{"formula": "alpha-quartz SiO2", "sg": "P3_221", "case": "Sn–Al complex (Sn_{Si}–Al_{Si}), charge 0, C1 symmetry, local vibrational mode: the only one, mostly of atoms other than the defect's Al, in a phonon gap", "xc": "RPBE at r2SCAN's lattice", "remark": "its lab check passed, but had no case like this", "harmonic wavenumber [cm-1]": 978}